Simulation summary

We ran r2SCAN on Al₃GaYN₅ in #44 and found that its hole effective mass (harmonic mean over directions) is 1.200 mₑ.
When Zn₂HgMgSe₄ in #156 is calculated with r2SCAN, the hole effective mass (harmonic mean over directions) is 0.316 mₑ.
When Al₂CaSe₄ in #82 is calculated with r²SCAN+D3(BJ), the hole effective mass (harmonic mean over directions) is 1.230 mₑ.
We ran MN15-L on AlInSc₂N₄ in #10 (remark: doubtful) and found that its hole effective mass (harmonic mean over directions) is 0.475 mₑ.
We ran TASK on Zn₄CdS₄Se in #160 and found that its hole effective mass (harmonic mean over directions) is 0.559 mₑ.
When SrCO₃ in #44 is calculated with PBEsol (remark: doubtful), the hole effective mass (harmonic mean over directions) is 3.542 mₑ.
When As₄O₂Se₃S in #1 is calculated with r²SCAN+D4, the hole effective mass (harmonic mean over directions) is 0.317 mₑ.
When half-Heusler IrZrSb is calculated with LDA, the hole effective mass (harmonic mean over directions) is 0.367 mₑ, the Hill shear modulus is 80.43 GPa, the Hill Young's modulus EH is 210.4 GPa, the elastic stiffness c11 is 281.1 GPa and the elastic stiffness c12 is 133.3 GPa.
When Cd2MgSeTe2 in P3m1 is calculated with EV93, the hole effective mass (harmonic mean over directions) is 0.336 mₑ.
We ran LDA on AlLiCs₂Cl₆ in #225 (remark: doubtful) and found that its hole effective mass (harmonic mean over directions) is 1.198 mₑ.
We ran r²SCAN+rVV10 on ordered Sc₀.₈Al₀.₂N in #87 and found that its hole effective mass (harmonic mean over directions) is 0.386 mₑ.
We ran r2SCAN on K₂Cs₂OI₂ in #139 (remark: doubtful) and found that its hole effective mass (harmonic mean over directions) is 3.201 mₑ.